We ran r2SCAN+rVV10 on the band of the Ru-C stretch of CH bonded to two C and Ru (one mode per cell) at the reacting site before the step O-Ru(C5H5)* + HCOOH → O-Ru(O2CH)* + CpH (earlier: RuCp2 binds at O-H and loses Cp as CpH) on α-cristobalite SiO2(101) surface with 4.9 single silanol groups per nm² (lateral cell size 1.6 nm²) and found that its average length of the stretching bonds is 2.085 angstrom and its axial component of the bond's Cartesian interatomic force constant is 9.7 eV/Å².